Calculations on SnGePb6 [P-42m] (+1.5% biaxial strain in the (001) plane) with r2SCAN yield a cell length a of 6.827 Å, a c-axis lattice parameter of 6.683 Å, a volumetric mass density of 7.647 g cm⁻³, a mean nearest-neighbour distance of 2.873 Å, a shortest Pb–X distance (X in the first shell) of 2.809 Å and a first-shell Pb bond distance (max.) of 2.995 Å.
With PBEsol, we obtain for Zr4WC5 [R-3m] a cell length a of 3.250 Å, a c-axis lattice parameter of 39.84 Å, a volumetric mass density of 8.323 g cm⁻³, a mean nearest-neighbour distance of 2.283 Å, a shortest W–X distance (X in the first shell) of 2.212 Å and a first-shell W bond distance (max.) of 2.212 Å.